Q: What does rMS-RPBEl give for Cs2Rb2AuIBr2 [Cmmm]?
A: The formation energy is -1.36 eV per atom.

Q: What does PBEsol give for Ta2IrCo3 [R-3m]?
A: The formation energy is -0.31 eV per atom.

Q: What does SOGGA give for Mg3TiAg4 [P4/mmm]?
A: The formation energy is -0.12 eV per atom.

Q: What does HSE06 give for ReMoB2 [Amm2]?
A: The formation energy is -0.34 eV per atom.

Task: estimate the r2SCAN+D3(BJ) result for ordered Hf2In0.5Ga0.5C [P-6m2].
Answer: formation energy -0.87 eV per atom

Task: estimate the WC result for BaCaBiF [P4/nmm].
Answer: formation energy -1.99 eV per atom

Q: What does PET-OMAD-S (machine-learned potential) give for Li2PbSSe2 [Cmc21]?
A: The formation energy is -0.66 eV per atom.

Task: estimate the TM result for Hf3Mg2 [R-3m].
Answer: formation energy 0.20 eV per atom

Task: estimate the r2SCAN+rVV10 result for ilmenite-type calcium metaplumbate.
Answer: formation energy -2.02 eV per atom

Task: estimate the rVV10 result for Hf2Ti2SSe7 [P3m1].
Answer: formation energy -1.22 eV per atom

Task: estimate the SCAN+rVV10 result for TiNiSi4 [P4/mmm].
Answer: formation energy -0.36 eV per atom

Q: What does PET-OMat-S (machine-learned potential) give for HfNbSi [Ima2]?
A: The formation energy is -0.66 eV per atom.

Task: estimate the HSE06 result for Ag3Al [P63/mmc].
Answer: formation energy -0.05 eV per atom

Q: What does r2SCAN give for PdAl2 [P-62m]?
A: The formation energy is -0.60 eV per atom.

Q: What does PET-OMat-S (machine-learned potential) give for Sc4TiVPt6 [C2/m]?
A: The formation energy is -0.98 eV per atom.

Task: estimate the LDA result for InSi3C3N [Pm] (remark: doubtful: it includes the strain energy of another functional's geometry).
Answer: formation energy -0.23 eV per atom

Task: estimate the r2SCAN result for BaCaZnSn [F-43m].
Answer: formation energy -0.50 eV per atom

Q: What does HSE06 give for Ti3Ir2AgGaAl2 [Amm2]?
A: The formation energy is -0.71 eV per atom.

Q: What does PBEsol give for Zr2W3Al [R-3m]?
A: The formation energy is -0.17 eV per atom.

Q: What does LDA give for NaZrPO5 [C2/c] (remark: doubtful: it includes the strain energy of another functional's geometry)?
A: The formation energy is -3.06 eV per atom.

Q: What does SCAN give for Ge7S2SeTe4 [R3m] (remark: doubtful: it includes the strain energy of another functional's geometry)?
A: The formation energy is -0.08 eV per atom.

Task: estimate the PET-MAD-S 1.6+D3(BJ) (machine-learned potential) result for Mg6S5 [C2/m].
Answer: formation energy -1.49 eV per atom

Q: What does HSE06 give for TaSi3C4 [P3m1] (remark: doubtful: it includes the strain energy of another functional's geometry)?
A: The formation energy is -0.09 eV per atom.

Task: estimate the PET-OMat-S (machine-learned potential) result for MgYZn2Ga [I-4m2].
Answer: formation energy -0.34 eV per atom